Computed values

r²SCAN ΔSCF predicts that an added Si atom (bonded to 4 O at 1.63 to 1.67 Å; 2.9 Å into the monoclinic HfO2(001) from the electrode's outer plane) at Si on Hf's site (2.9 Å into the monoclinic HfO2(001) from the electrode's outer plane) in a stack of monoclinic HfO2(001) between Ti3AlC(001) electrodes (remark: atoms' shifts narrowly missed their lab check; one small model of the interface; the stack's own moments are left out; the oxide's binding energies are probably too high) has a core-level Si 2p binding energy (from the Fermi level, calibrated to one measured line) of 103.64 eV.
r²SCAN ΔSCF gives an added Si atom (bonded to 4 O at 1.61 to 1.69 Å; 3.6 Å into the monoclinic HfO2(010) from the electrode's outer plane) at Si on Hf's site (3.6 Å into the monoclinic HfO2(010) from the electrode's outer plane) in a stack of (010)-oriented monoclinic HfO2 between two (001)-oriented TiN electrodes with O added at an areal density of 3.7 nm⁻² (remark: atoms' shifts narrowly missed their lab check; one small model of the interface; includes a wider rearrangement of the stack; the oxide's binding energies are probably too high) a core-level Si 2p binding energy (from the Fermi level, calibrated to one measured line) of 103.00 eV.
LAK ΔSCF on r²SCAN geometries predicts that an added Si atom (bonded to 8 Mo at 2.50 to 2.96 Å; 0.3 Å into the electrode from the electrode's outer plane) at Si on Mo's site (0.3 Å into the electrode from the electrode's outer plane) in a stack of Mo(110)/a-Al2O3/Mo(110) (+6.2 O/nm²) (remark: atoms' shifts narrowly missed their lab check; one small model of the interface; the stack has a lower, rebuilt form) has a core-level Si 2p binding energy (from the Fermi level, calibrated to one measured line) of 99.20 eV.